DFT results

[r2SCAN] V3GaO6 in R3: mass per unit volume = 5.304 g cm⁻³, average distance from each atom to its closest neighbor = 1.948 Å, lattice constant a = 5.006 Å, c-axis length = 13.78 Å, ⟨d⟩ from the Ga site to its 6 NNs = 2.009 Å
[PBEsol] MgPbSi2Sb4 in I-4: mass per unit volume = 5.369 g cm⁻³, average distance from each atom to its closest neighbor = 2.667 Å, lattice constant a = 6.996 Å, c-axis length = 9.793 Å, ⟨d⟩ from the Pb site to its 4 NNs = 3.080 Å
[HSE06] NaHg2AlS4 in I-42m: mass per unit volume = 4.945 g cm⁻³, average distance from each atom to its closest neighbor = 2.392 Å, lattice constant a = 6.074 Å, c-axis length = 10.55 Å, ⟨d⟩ from the Na site to its 4 NNs = 2.720 Å
[HSE06+D3] InGa2Al3Se3S3 in P31m: mass per unit volume = 3.788 g cm⁻³, average distance from each atom to its closest neighbor = 2.400 Å, lattice constant a = 6.425 Å, c-axis length = 8.197 Å, average distance between Ga and its 4 nearest neighbours = 2.453 Å, average distance between In and its 4 nearest neighbours = 2.603 Å
[r2SCAN] Ag3Tl3Te4Se2 in C2/m: mass per unit volume = 8.283 g cm⁻³, average distance from each atom to its closest neighbor = 2.848 Å, lattice constant a = 7.388 Å, lattice constant b = 12.69 Å, c-axis length = 7.329 Å, β (conventional cell) = 110.5 degrees
[r2SCAN] SnZn3Se3Te in R3m: mass per unit volume = 5.140 g cm⁻³, average distance from each atom to its closest neighbor = 2.535 Å, lattice constant a = 4.095 Å, c-axis length = 45.34 Å, ⟨d⟩ from the Sn site to its 4 NNs = 3.009 Å
[HSE06] Ag2AuTlTiO4 in P-42m: mass per unit volume = 6.556 g cm⁻³, average distance from each atom to its closest neighbor = 2.144 Å, lattice constant a = 5.711 Å, c-axis length = 5.662 Å, ⟨d⟩ from the O site to its 4 NNs = 2.210 Å
[r2SCAN] NiCd2Zn3O6 in R3: mass per unit volume = 6.102 g cm⁻³, average distance from each atom to its closest neighbor = 1.996 Å, lattice constant a = 5.738 Å, c-axis length = 16.48 Å, ⟨d⟩ from the Ni site to its 4 NNs = 1.952 Å
[r2SCAN] zinc-blende SnSi: mass per unit volume = 4.474 g cm⁻³, average distance from each atom to its closest neighbor = 2.606 Å, average distance between Si and its 4 nearest neighbours = 2.606 Å, average distance between Sn and its 4 nearest neighbours = 2.606 Å
[r2SCAN] WN in Pm-3m, +1% biaxial strain in the (001) plane: mass per unit volume = 14.06 g cm⁻³, average distance from each atom to its closest neighbor = 2.053 Å, shortest W nearest-neighbour distance = 2.043 Å, maximum first-shell bond length around tungsten = 2.071 Å, out-of-plane strain normal to (001) = -0.332 % [experiment: unstrained WN (phase not stated): density 15.94 g/cm³]
[r2SCAN] TiPtRu2 in P4/mmm: mass per unit volume = 12.95 g cm⁻³, average distance from each atom to its closest neighbor = 2.710 Å, lattice constant a = 3.833 Å, c-axis length = 3.885 Å, ⟨d⟩ from the Ru site to its 12 NNs = 2.723 Å
[PBEsol] LiHSe in R3m: mass per unit volume = 3.193 g cm⁻³, average distance from each atom to its closest neighbor = 1.820 Å, lattice constant a = 4.218 Å, c-axis length = 8.799 Å, ⟨d⟩ from the Li site to its 3 NNs = 2.473 Å
[r2SCAN] B2AsP in Cm: mass per unit volume = 4.188 g cm⁻³, average distance from each atom to its closest neighbor = 1.988 Å, lattice constant a = 12.26 Å, lattice constant b = 3.277 Å, c-axis length = 5.678 Å, β (conventional cell) = 117.5 degrees
[r2SCAN] Mg2YPt2 in I4/mmm: mass per unit volume = 8.841 g cm⁻³, average distance from each atom to its closest neighbor = 2.759 Å, lattice constant a = 3.990 Å, c-axis length = 12.45 Å, average distance from the Pt site to its first coordination shell = 2.661 Å
[r2SCAN] NbRuCuAl in F-43m: mass per unit volume = 8.191 g cm⁻³, average distance from each atom to its closest neighbor = 2.656 Å, lattice constant a = 6.133 Å, ⟨d⟩ from the Ru site to its 8 NNs = 2.656 Å
[r2SCAN] Sn2Ge7CSi2 in P1: mass per unit volume = 5.154 g cm⁻³, average distance from each atom to its closest neighbor = 2.257 Å, lattice constant a = 6.838 Å, lattice constant b = 6.839 Å, c-axis length = 6.848 Å, average distance between Ge and its 4 nearest neighbours = 2.453 Å
[PBEsol] Li6BiSb in Pmmn, 2 + 2 superlattice: mass per unit volume = 4.365 g cm⁻³, average distance from each atom to its closest neighbor = 2.819 Å, lattice constant a = 4.648 Å, lattice constant b = 6.556 Å, c-axis length = 9.297 Å, average distance between Sb and its 8 nearest neighbours = 2.827 Å
[PBEsol] Ba2P in I4/mmm: mass per unit volume = 5.034 g cm⁻³, average distance from each atom to its closest neighbor = 3.221 Å, c-axis length = 17.39 Å, ⟨d⟩ from the P site to its 9 NNs = 3.399 Å
[r2SCAN] zinc-blende HgTe, -1.5% biaxial strain in the (001) plane: mass per unit volume = 7.749 g cm⁻³, average distance from each atom to its closest neighbor = 2.838 Å, shortest Te nearest-neighbour distance = 2.838 Å, maximum first-shell bond length around tellurium = 2.838 Å, out-of-plane strain normal to (001) = 2.080 % [experiment: unstrained HgTe (coloradoite, F-43m): density 8.04 g/cm³ (average value)]
[PBEsol] SrF2 in Pnnm: mass per unit volume = 3.621 g cm⁻³, average distance from each atom to its closest neighbor = 2.400 Å, lattice constant a = 5.405 Å, lattice constant b = 5.545 Å, c-axis length = 3.844 Å, ⟨d⟩ from the Sr site to its 6 NNs = 2.414 Å [experiment: SrF2 (Fm-3m): density 4.24 g/cm³ (293 K)]
[r2SCAN] Ti2Ni in I4/mcm: mass per unit volume = 5.817 g cm⁻³, average distance from each atom to its closest neighbor = 2.526 Å, lattice constant a = 5.998 Å, c-axis length = 4.902 Å, ⟨d⟩ from the Ti site to its 15 NNs = 2.930 Å
[r2SCAN] Co6SiGe in Fm-3m: mass per unit volume = 8.371 g cm⁻³, average distance from each atom to its closest neighbor = 2.516 Å, lattice constant a = 7.117 Å, average distance between Ge and its 12 nearest neighbours = 2.516 Å, average distance between Si and its 12 nearest neighbours = 2.516 Å
[HSE06] GaIn2AlN4 in Cmmm: mass per unit volume = 7.186 g cm⁻³, average distance from each atom to its closest neighbor = 2.081 Å, lattice constant a = 6.243 Å, lattice constant b = 9.112 Å, c-axis length = 3.107 Å, ⟨d⟩ from the Ga site to its 6 NNs = 2.275 Å
[r2SCAN] Cu2InBSe4 in I-4: mass per unit volume = 5.729 g cm⁻³, average distance from each atom to its closest neighbor = 2.241 Å, lattice constant a = 5.515 Å, c-axis length = 10.84 Å, average distance between In and its 4 nearest neighbours = 2.595 Å, average distance between B and its 4 nearest neighbours = 2.094 Å
[PBEsol] HfV2Mo3 in Cmmm: mass per unit volume = 10.32 g cm⁻³, average distance from each atom to its closest neighbor = 2.597 Å, lattice constant a = 4.517 Å, lattice constant b = 13.01 Å, c-axis length = 3.111 Å, ⟨d⟩ from the Hf site to its 8 NNs = 2.760 Å
[PBEsol] SeO2 in Ama2: mass per unit volume = 4.085 g cm⁻³, average distance from each atom to its closest neighbor = 1.695 Å, lattice constant a = 5.106 Å, lattice constant b = 7.339 Å, ⟨d⟩ from the Se site to its 3 NNs = 1.756 Å [experiment: SeO2 (downeyite, P42/mbc): density 4.161 g/cm³ (X-ray)]
[r2SCAN] WAgGa2 in P4/mmm: mass per unit volume = 11.46 g cm⁻³, average distance from each atom to its closest neighbor = 2.739 Å, lattice constant a = 4.669 Å, c-axis length = 2.867 Å, ⟨d⟩ from the W site to its 12 NNs = 2.854 Å
[r2SCAN] Ca4NPSe in Cmcm: mass per unit volume = 2.964 g cm⁻³, average distance from each atom to its closest neighbor = 2.526 Å, lattice constant a = 6.533 Å, lattice constant b = 14.91 Å, c-axis length = 6.539 Å, average distance between Se and its 9 nearest neighbours = 3.180 Å
[HSE06] Rb2BiIO6 in Fm-3m: mass per unit volume = 6.646 g cm⁻³, average distance from each atom to its closest neighbor = 2.151 Å, lattice constant a = 8.446 Å, ⟨d⟩ from the Rb site to its 12 NNs = 2.995 Å
[r2SCAN] ZnGeAs2 in R3m: mass per unit volume = 5.250 g cm⁻³, average distance from each atom to its closest neighbor = 2.421 Å, lattice constant a = 4.019 Å, c-axis length = 19.52 Å, minimum nearest-neighbour distance for Zn = 2.388 Å [experiment: ZnGeAs2 (chalcopyrite, I-42d): density 5.32 g/cm³]
[r2SCAN] ZrIr in Cmcm: mass per unit volume = 13.32 g cm⁻³, average distance from each atom to its closest neighbor = 2.803 Å, lattice constant a = 7.254 Å, lattice constant b = 8.690 Å, c-axis length = 4.485 Å, average distance from the Zr site to its first coordination shell = 2.917 Å
[r2SCAN] Na2ZnSnCl6 in R3: mass per unit volume = 2.950 g cm⁻³, average distance from each atom to its closest neighbor = 2.564 Å, lattice constant a = 6.821 Å, c-axis length = 18.55 Å, ⟨d⟩ from the Zn site to its 6 NNs = 2.505 Å